Simulation summary

Compound; System; Functional; Remark; Slab energy in excess of the bulk crystal and free HF at 0 K, divided by the total area of both surfaces [J m-2]; E − E_ref (ref.: bulk monoclinic P21/c with isolated HF at 0 K) [meV per cation]
freestanding (101)-oriented ZrO2 thin film 8 cation layers thick, cut from the ferroelectric orthorhombic Pca2_1 phase; polar axis: c, adsorbed HF: 1 per face, cell area: 37 Å²; one-shot HSE06 on r2SCAN+rVV10 orbitals and geometries; "not checked against measurements; includes the effect of the field from its faces' net charge; it may have no barrier to the lower form; only metastable"; 0.618; 241.1